Ti(C2H5)Cl3 adsorbed on Al-terminated γ-TiAl(110)
functional: r2SCAN+rVV10//rev-vdW-DF2
remark: the same calculation in rev-vdW-DF2 missed its lab check; the slab's lower magnetic state isn't used
formation energy (reference phases: Ti(s), CH4(g), HCl(g), H2(g)): -4.84 eV

HfAl2O5 glass, one He atom, site of lowest insertion energy in one supercell, nearest atom of the unperturbed glass 2.44 Å from its center, tightest contact He–O 2.51 Å, thermal motion neglected
functional: r2SCAN+rVV10
remark: a learned potential made the glass
highest harmonic normal-mode frequency of the gas species with the glass network fixed: 360 cm^-1
harmonic wavenumber ν̃ of the 2nd highest guest mode in a rigid glass matrix: 290 cm^-1
harmonic vibrational frequency of the guest's 3rd highest mode with the glass atoms frozen: 90 cm^-1

H2O adsorbed on AlN(0001), with OH on three in four of the top Al atoms and H2O on the rest, molecular adsorption, coverage 1.00 nm⁻²
functional: r2SCAN+rVV10
remark: the slab has an unscreened polarization field; the surface is metastable, as it has a lower form
Bader charge on the adsorbate (net, positive for electron loss): 0.05 e
vacuum level shift upon adsorption: 0.15 eV

densified non-crystalline SiO2, one CO molecule, bottleneck geometry for a single cell: centre to nearest atom of the empty glass 2.03 Å, ring composition 7 Si and 7 O, shortest guest–glass separation C···O 2.41 Å
functional: PBE0-D3(BJ) on r2SCAN+rVV10 geometries
remark: not checked against measurements; the glass is a bond-switching model
gas permeation barrier, taken as the maximum insertion energy along the easiest path through the glass with respect to the free gas: 1.94 eV
energy barrier for diffusion along the easiest path through the glass (highest point minus lowest-energy site): 1.97 eV

Si vacancy near the SiO2/4H-SiC interface, with SiO2 on both polar faces, 0.7 Å into the 4H-SiC from interface 1, the Si face, (0001), of 4H-SiC against SiO2, at a site bonded to 3 C + 1 O
functional: r2SCAN
remark: one site in one model; the defect moves or rebonds away from this site; includes a wider rearrangement of the stack; its rebonding leaves an atom further out short of a bond; not converged with the cell's size; a broken-symmetry spin state; the same calculation in HSE06 missed its lab check
effective correlation energy U_eff at charge state -1: 0.07 eV

Cu substituting for Ru at the Σ3 (112)[1-10] symmetric tilt grain boundary in CsCl-type RuAl, substituting on the most compressed Ru site, one solute atom per 0.87 nm²
functional: r2SCAN
remark: not checked against measurements; the host has moments that may be an artifact
segregation energy E_seg (zero: solute substituting in bulk RuAl, negative: bound): 0.34 eV

gas-phase reaction PtI3 → PtI2 + I
functional: a collision-limit estimate on ωB97M(2)//PBE0-D3(BJ)
remark: not checked against measurements; spin-orbit coupling is treated only roughly
upper limit of log10 k∞ (k∞ in s⁻¹) at 200 °C: -0.3
upper limit of log10 k∞ (k∞ in s⁻¹) at 300 °C: 2.3
upper limit of log10 k∞ (k∞ in s⁻¹) at 400 °C: 4.1

self-trapped holes (a peroxide at charge +2) in amorphous In-Ga-Zn oxide (In:Ga:Zn = 1:4:1), on atoms within a few Å of an O site at the top of the valence band, originally bonded to Ga at 1.90 Å, Zn at 1.91 Å, Zn at 1.98 Å
functional: HISS
remark: a learned potential made the glass; not checked against measurements, and a related check on crystals missed; a single hole may be bound too weakly; one site in one model; includes a lasting rearrangement of the glass
transition level ε(2+/+) measured down from the CBM: 2.46 eV
transition level ε(+/0) measured down from the CBM: 3.08 eV
transition level ε(2+/+) measured from the VBM: 1.61 eV
transition level ε(+/0) measured from the VBM: 0.99 eV

one N2 molecule on free-standing graphene with a ten-atom hole (two fused rings) whose 8 rim atoms each carry one H, at the transition state for passing through
functional: r2SCAN+rVV10
highest harmonic normal-mode frequency of the guest with all host atoms fixed: 2451 cm^-1
2nd highest harmonic wavenumber of the guest with the sheet frozen: 167 cm^-1
3rd highest guest harmonic frequency in the rigid-membrane approximation: 115 cm^-1

argutite (germania), Ge-site Sn
functional: DD-RSH-CAM
minimum Sn–O interatomic distance in charge state +2: 1.90 angstrom
magnitude of the Sn displacement from its lattice site for defect charge +2: 0.33 angstrom
minimum Sn–O interatomic distance in charge state 0: 2.01 angstrom
magnitude of the Sn displacement from its lattice site for defect charge 0: 0.00 angstrom

*HCOOH → *HCOO + *H over Rh(211)
functional: rev-vdW-DF2
breaking O-H bond distance at the TS: 1.40 angstrom
abs(ν_imag) at the TS, rigid slab: 788 cm^-1
transition-state net Bader charge of the adsorbate: -0.30 e
zero-point energy correction to the forward activation energy: -0.20 eV

Ru at the Σ9 (114)[1-10] symmetric tilt grain boundary in bcc Mo, substituting for Mo 1.5 Å from the boundary plane, one solute atom per 0.84 nm²
functional: r2SCAN
remark: this method missed its lab check
solute binding energy relative to a substitutional site in bulk Mo, negative if bound: -0.80 eV

gas-phase dissociation TiMeCl2 → TiMeCl + Cl
functional: ωB97M-V//ωB97X-D3(BJ)
remark: not checked against measurements
bond dissociation energy (BDE) at 0 K: 4.73 eV

Ru atom inserted into amorphous La2O3, q = +3, midgap Fermi level, mean over the most stable site in each supercell
functional: DD-PBE0 on r2SCAN geometries
remark: not checked against measurements; a learned potential made the glass; the glass settled further in some cells
E_sol (ref. free Ru atom): -4.93 eV

Mo grown pseudomorphically on Au(110), 2-monolayer film
functional: r2SCAN+rVV10
work function (WF): 3.80 eV
shortest interfacial bond length to substrate Au: 2.88 angstrom
net atomic charge from Bader analysis, per first-layer atom: 0.41 e
magnitude of the Hirshfeld spin population N↑ − N↓ per atom in the top layer: 0.00 μB
d-band center (ε_d) of the topmost layer relative to E_F: 0.05 eV

Cu(111) with adsorbed BCl3
functional: detailed balance with unit sticking on r2SCAN+rVV10//rev-vdW-DF2
remark: the same calculation in rev-vdW-DF2 missed its lab check on binding energies
log₁₀ of the desorption rate coefficient in s⁻¹ at 200 °C: 7.8
log₁₀ of the desorption rate coefficient in s⁻¹ at 300 °C: 9.2
log₁₀ of the desorption rate coefficient in s⁻¹ at 400 °C: 10.1

slab model of the orthorhombic Pca21 Hf0.5Zr0.5O2 (001) surface (free-standing, 6 cation layers), polar axis: c, cation order: alternating Hf/Zr planes, cell: 1×2 (53 Å²), adsorbates per cell: 2 OH⁻ (positive face) and 2 H⁺ (negative face)
functional: r2SCAN on r2SCAN+rVV10 geometries
remark: not checked against measurements; sensitive to the arrangement of H
vacuum level on the side the polarization points toward minus that on the opposite side: 0.95 eV

gaseous SbCl2I, name: dichloroiodoantimony
functional: ωB97M-V//ωB97X-D3(BJ)
remark: not checked against measurements; probably a little low, as the bonds to iodine come out too short
EA (vertical): 0.66 eV
vertical detachment energy (VDE) of the anion: 3.77 eV

the aqueous cleavage of the W-O bond of WO2(OH)-OWO2OH (a cluster model of WO3) by OH⁻, 3 further explicit waters, etchant at 1 mol/L, hydrolysis
functional: ωB97M-V/C-PCM//B3LYP-D4
remark: this method missed its lab check; includes the metal's uptake of water; the metal may hold too few waters; forms with a further bridge, which can be much lower, were left out
relative Gibbs energy of the pre-reactive complex (25 °C, separated reactants as zero): -162.1 kJ/mol
relative Gibbs free energy of the W–O cleavage TS at 25 °C (separated reactants = 0): -102.8 kJ/mol
product-complex free energy at 25 °C, referenced to the free reactants: -98.7 kJ/mol

Si DB (back-bond neighbors: 1 Ge, 1 O, 1 Si) near the SiO2/strained Si0.5Ge0.5(001) interface (in-plane lattice constant of Si), at a depth of 0.7 Å in the Si0.5Ge0.5 from interface 2
functional: HSE06
remark: one site in one model; one charge is only metastable; this method failed its lab check on Si and SiC
trap energy E_T − E_v in Si0.5Ge0.5 band-edge reference, vertical transition -1 → 0: 0.25 eV
relaxation energy after the vertical transition from charge -1 to 0: 0.61 eV
offset ΔQ of the potential energy minima in the configuration coordinate diagram, 0/-1: 4.2 amu^½ Å

gaseous GeMe(OH)3⁺, doublet, cation of: trihydroxy(methyl)germane
functional: ωB97X-D3(BJ)
Hirshfeld charge on Ge: 0.75 e
Hirshfeld charge of the methyl ligand: 0.33 e
net Hirshfeld charge per coordinated OH group: -0.03 e
Hirshfeld ρ_s(Ge): 0.13
spin population on the CH₃ ligand from Hirshfeld analysis: 0.63
Hirshfeld spin population per hydroxo ligand: 0.08

amorphous In-Ga-Zn oxide (In:Ga:Zn = 10:1:1), O atom (bonded to 4 In; 3.05 Å from the defect) at an O vacancy (charge +2; the missing O was bonded to 3 In; nearest metals In at 2.3 Å, In at 2.5 Å, In at 3.0 Å, In at 3.2 Å and In at 3.5 Å)
functional: LAK on r2SCAN geometries
remark: such values missed their lab check; a learned potential made the glass
C_Q(¹⁷O): -1.14 MHz

(11-20)-oriented 180° domain wall in BN with the wurtzite structure, armchair 180° wall, a-lattice strained biaxially by +4%, ⊥ P_s
functional: LDA on r2SCAN+rVV10 geometries
remark: not checked against measurements
domain wall formation energy per unit area: 820 mJ/m²
areal energy barrier for rigid domain-wall motion by one step: 926.0 mJ/m²

amorphous phase of In-Ga-Zn-O with 3:1:1 cation stoichiometry, Ga atom (bonded to 6 O at 1.86 to 2.16 Å), defect-free quenched configuration #1
functional: r2SCAN
remark: such values missed their lab check; a learned potential made the glass
NQCC C_Q for Ga-71: -25.7 MHz
electric field gradient asymmetry parameter: 0.08

β-silicon nitride, Si-site Mn, charge +1, spin 1, about Cs symmetry, nucleus: Mn with 4 N at 1.74 to 1.78 Å, part of the defect and with the most spin
functional: DD-PBE0 on HSE06 geometries
remark: not checked against measurements
⁵⁵Mn quadrupole coupling constant C_Q: -25.9 MHz

isolated neutral Ar–Kr diatomic system, lowest electronic state found, unrestricted calculation
functional: scalar-relativistic ωB97M-V
remark: unlike r2SCAN's
number of unpaired electrons (n_α − n_β) at r = 1.1 Å: 0.00

breaking of the Si-O bond in a cluster model of SiO2, Si(OSiH3)3-OH, on reaction with H2PO4⁻ in the aqueous phase, extra explicit waters: 3, etchant: 1 M, mechanism: associative
functional: LC-ωPBE-D3(BJ)/SMD//B3LYP-D4
remark: this method missed its lab check; the change with temperature is unreliable
per-bond log10 TST rate (rate in s⁻¹) for 1 M etchant at T = 80 °C: 4.2
per-bond log10 TST rate (rate in s⁻¹) for 1 M etchant at T = 160 °C: 3.8

Mg on Ga's site with added H near the interface of amorphous Al2O3 on amorphous InGaZnO4, 2.3 Å into the amorphous InGaZnO4 from interface 1
functional: r2SCAN
remark: one site in one model; includes a wider rearrangement of the stack; not checked against measurements
H dissociation energy to interstitial H 4.7 Å into a-InGaZnO4, E_F at the VBM of a-InGaZnO4: -0.14 eV
binding energy (positive if bound) relative to interstitial H 4.7 Å into the amorphous InGaZnO4, Fermi level at mid-gap of amorphous InGaZnO4: 0.48 eV
E_B, positive when bound, relative to interstitial H 4.7 Å deep in amorphous InGaZnO4, E_F = E_CBM of amorphous InGaZnO4: 0.48 eV

bcc tungsten (110) junction containing 7 sulfur atoms per square nanometre at the interface, stack order bottom → top, close-packed rows ∥
functional: r2SCAN + Landauer transport
remark: this method missed its lab check on sharp joins of pure metals; an idealized interface
specific resistance: 1.63 fΩ m²
mean reflection coefficient for electrons: 56.6 %
conductance per area from the Landauer formula: 0.3477 ×10¹⁵ S/m²

Mg/O co-substituted wurtzite Al0.67Sc0.33N (2.08% of cation sites Mg, 2.08% of anion sites O), single-domain, fully relaxed Al31Sc16MgN47O supercell, one special quasi-random structure
functional: r2SCAN+rVV10
clamped-ion piezoelectric constant e33: -0.49 C/m2
internal-relaxation part of the piezoelectric stress coefficient e33: 3.14 C/m2
clamped-ion C33: 358 GPa

vacancy-compensated La-doped Pca2₁ HfO2, La on 6.25% of cation sites and vacancies on 1.56% of O sites, stress-free, Hf30La2O63 SQS supercell, one configuration
functional: PBEsol
remark: not checked against measurements
calculated energy gap (counting any defect levels): 3.51 eV

rocksalt magnesium oxide, pair made of H in an interstitial position and H in an interstitial position, charge +1, spin 1/2, about D2h symmetry, nucleus: O with 6 Mg at 2.07 to 2.16 Å, 3.07 Å from the atom with the most spin, mean of 4 alike
functional: HSE06
remark: this charge is never the stable one
N_p↑ − N_p↓ in the atom's PAW sphere: 0.010 electrons